First-principles data

gaseous LaOCl⁻, doublet, anion of: chlorooxolanthanum by ωB97X-D3(BJ) => La-O distance 1.948 Å, La-Cl distance 2.731 Å, Cl-La-O angle 112 degrees
gaseous La(OMe)2⁺, singlet, cation of: dimethoxolanthanum by ωB97X-D3(BJ) => La-O distance (center to ligand) 2.086 Å, O-La-O angle 109 degrees